Computed values

compound, symmetry, case, theory, remark, result
YNiIn, C2/m, -, LAK, -, N(E) within ~0.2 eV of E_F 0.586 states/eV per atom
MgVRh2, Fm-3m, -, DFT (PBEsol), -, N(E) within ~0.2 eV of E_F 1.155 states/eV per atom; average electron speed at the Fermi level 2.013 10⁵ m/s; electron spin polarization in an energy window around E_F 41.94 %; G_VRH 40.05 GPa; Young's modulus (Voigt–Reuss–Hill average) 112.3 GPa; c11 211.2 GPa
Cr2CdC, R3m, cell parameters taken from Cr2AlC, r²SCAN+rVV10, -, N(E) within ~0.2 eV of E_F 0.910 states/eV per atom; average electron speed at the Fermi level 2.376 10⁵ m/s
Ca2RuCoSn4, Amm2, biaxially strained by +0.5% in the (001) plane, DFT (PBEsol), -, N(E) within ~0.2 eV of E_F 0.532 states/eV per atom; E(ε) − E(0) 0.587 meV/atom; mean in-plane stress σ_∥ (positive = tensile) 0.872 GPa
Sr2Pt4SnGeSi2, P-4m2, -, DFT (r2SCAN), -, N(E) within ~0.2 eV of E_F 0.400 states/eV per atom
CSn4, I41/amd, -, DFT (LDA), doubtful, N(E) within ~0.2 eV of E_F 0.306 states/eV per atom
FeCoNi2B4, Pm, -, DFT (r2SCAN), -, N(E) within ~0.2 eV of E_F 0.396 states/eV per atom
Sr4Zn3Ga, Pmm2, -, HISS, -, N(E) within ~0.2 eV of E_F 0.607 states/eV per atom